DFT results

1. HfO2 (space group Pca2_1): GGA-PBE (remark: doubtful: it includes the strain energy of another functional's geometry) total-energy difference E − E_P21/c 23.63 meV per atom
2. hexagonal WO3 (space group P6/mmm): GGA-PBE total-energy difference E − E_P21/c 30.23 meV per atom
3. cubic ZrO2 (space group Fm-3m): GGA-PBE total-energy difference E − E_P21/c 70.67 meV per atom